[SevenNet-0 (machine-learned potential)] Pd7Cu in No. 225: energy of formation = -0.04 eV per atom
[BLYP] Pb3SnSe2Te2 in No. 123, ε = +1.5% along [110], all other strain components zero: calculated smallest direct gap = 0.270 eV
[optB88-vdW] C7H5Br2NO2 in No. 2, uniaxially strained by -1% along [001] (remark: doubtful): mean electron mass = 6.15 electron masses
[r2SCAN] Lu3Si7 in Cmmm: calculated band gap = 0.00 eV
[r2SCAN] LuZrBi in P4/nmm: elastic constant C33 = 156.4 GPa, elastic constant C44 = 30.63 GPa, Poisson's ratio (Hill average) = 0.311
[PBEsol+D3(BJ)] CaS2C2O6H6 in No. 148: calculated smallest direct gap = 5.235 eV
[LDA] PtPd2Au in No. 123: lowest optical phonon at the zone centre (negative if imaginary) = 79.00 cm⁻¹
[rSCAN] CrH3 in No. 221: net moment = 0.66 μB per atom
[OFR2] Y4CoTe3 in No. 65: density of states within about 0.2 eV of the Fermi level = 0.522 states/eV per atom
[rSCAN] LiCa2AlSe4 in No. 82: energy of formation = -1.61 eV per atom
[r²SCAN+D3(BJ)] VSeS in No. 6, ferromagnetic (001) planes stacked antiferromagnetically (remark: doubtful: it includes the strain energy of another functional's geometry): energy relative to the ferromagnetic start = 1.08 meV per V atom
[r2SCAN] VPd2 in No. 71, (010) biaxial strain, ε = -2%: longest distance from Pd to its first shell of neighbours = 2.729 Å, strain normal to the (010) plane = 2.720 %
[PBEsol] padmaite (PdBiSe): energy of formation = -0.40 eV per atom
[PBEsol+SOC] LiRuC2O6 in No. 148: net moment = 0.09 μB per atom
[r2SCAN] NbMoCo in No. 1: density of states within about 0.4 eV of the Fermi level = 0.995 states/eV per atom
[HSE06] Au3CuInBi in No. 156, same cell size and shape as Ni3CuInBi: density of states within about 0.2 eV of the Fermi level = 0.172 states/eV per atom
[HSE06] ZrPt2S4Se2 in No. 156: calculated smallest direct gap = 1.633 eV, median energy of the optical transitions = 3.355 eV
[HSE06] BaSrGeAs2 in No. 4, (001) biaxial strain, ε = -0.75%: calculated smallest direct gap = 1.274 eV
[PBEsol] VFe3 in Pm-3n (remark: doubtful): density of states within about 0.2 eV of the Fermi level = 0.702 states/eV per atom, spin polarisation near the Fermi level = 21.29 %, shear modulus (Hill average) = 91.39 GPa, Young's modulus (Hill average) = 239.0 GPa, elastic constant C11 = 433.2 GPa, elastic constant C12 = 93.72 GPa
[PBEsol] Rh5Co in No. 164, +1% biaxial strain parallel to (0001), zero out-of-plane strain (remark: doubtful): magnetocrystalline anisotropy (positive for an easy axis) = 0.022 meV/atom
[PET-OMat-S (machine-learned potential)] Co3NiCu2 in No. 99, (001) biaxial strain, ε = +1%: volume = 11.2 Å³ per atom
[r2SCAN] Sr3LaRuZnO8 in No. 38: largest spin moment on one atom = 2.011 μB
[rev-vdW-DF2] SiCl3 in R-3: calculated smallest direct gap = 5.012 eV
[r²SCAN+rVV10] NaBiSn2O6 in No. 123: energy of formation = -1.74 eV per atom